[r2SCAN+rVV10 with HSE06 band edges] CaFI/phosphorene heterobilayer: conduction band discontinuity ΔE_c (positive if higher in the top layer) = 2.03 eV
[r2SCAN+rVV10 with HSE06 band edges] GeI2/PbFI heterobilayer: conduction band discontinuity ΔE_c (positive if higher in the top layer) = 0.564 eV
[r2SCAN+rVV10 with HSE06 band edges] GeBi2Te4/HfS2 heterobilayer: conduction band discontinuity ΔE_c (positive if higher in the top layer) = 0.0613 eV
[r2SCAN+rVV10 with HSE06 band edges] CdBr2/HfS2 heterobilayer: conduction band discontinuity ΔE_c (positive if higher in the top layer) = 1.35 eV
[r2SCAN+rVV10 with HSE06 band edges] SrFI on TiNBr: conduction band discontinuity ΔE_c (positive if higher in the top layer) = 3.58 eV
[r2SCAN+rVV10 with HSE06 band edges] Mo0.5W0.5Te2/HfSeS heterobilayer: conduction band discontinuity ΔE_c (positive if higher in the top layer) = 1.02 eV
[r2SCAN+rVV10 with HSE06 band edges] CaFI/GeSe heterobilayer: conduction band discontinuity ΔE_c (positive if higher in the top layer) = 1.36 eV
[r2SCAN+rVV10 with HSE06 band edges] WSeTe on MoTeS (remark: unreliable, as it has next to no gap): conduction band discontinuity ΔE_c (positive if higher in the top layer) = 1.30 eV
[r2SCAN+rVV10 with HSE06 band edges] HfSe2/GaS heterobilayer: conduction band discontinuity ΔE_c (positive if higher in the top layer) = -1.22 eV
[r2SCAN+rVV10 with HSE06 band edges] YOI/Bi2Se3 heterobilayer: conduction band discontinuity ΔE_c (positive if higher in the top layer) = 2.97 eV
[r2SCAN+rVV10 with HSE06 band edges] Mg(OH)2/PtSSe heterobilayer: conduction band discontinuity ΔE_c (positive if higher in the top layer) = 2.82 eV
[r2SCAN+rVV10 with HSE06 band edges] HfSe3/WSeTe heterobilayer (remark: unreliable, as it has next to no gap): conduction band discontinuity ΔE_c (positive if higher in the top layer) = -1.37 eV
[r2SCAN+rVV10 with HSE06 band edges] Bi2Se3 on WSeS: conduction band discontinuity ΔE_c (positive if higher in the top layer) = -1.37 eV
[r2SCAN+rVV10 with HSE06 band edges] MoS2/PbFI heterobilayer: conduction band discontinuity ΔE_c (positive if higher in the top layer) = 0.0543 eV
[r2SCAN+rVV10 with HSE06 band edges] LaOCl/BiITe heterobilayer: conduction band discontinuity ΔE_c (positive if higher in the top layer) = 2.45 eV
[r2SCAN+rVV10 with HSE06 band edges] HfS2/WS2 heterobilayer: conduction band discontinuity ΔE_c (positive if higher in the top layer) = -1.06 eV